{"formula": "RbAg2TlSe2", "sg": "P-3m1, trigonal", "xc": "GAM", "calculated band gap [eV]": 0.2}
{"formula": "Ni7Si", "sg": "Fm-3m, cubic", "case": "uniaxial [111] strain of +1.2%", "xc": "SevenNet-l3i5 (machine-learned potential)", "volume [Å³/atom]": 11}
{"formula": "Mg3YTe4", "sg": "Cmmm, orthorhombic", "case": "(001) plane strained biaxially by +2%", "xc": "DFT-PBEsol", "density of states within about 0.2 eV of the Fermi level [states/eV per atom]": 0.368, "energy relative to the unstrained cell [meV/atom]": 5.643, "mean in-plane stress, positive in tension [GPa]": 1.773}
{"formula": "Pb4CdS3Se2", "sg": "R3m, rhombohedral", "case": "(11-20) plane strained biaxially by +1.5%", "xc": "SevenNet-l3i5 (machine-learned potential)", "energy relative to the unstrained cell [meV/atom]": 1.757, "mean in-plane stress, positive in tension [GPa]": 0.356}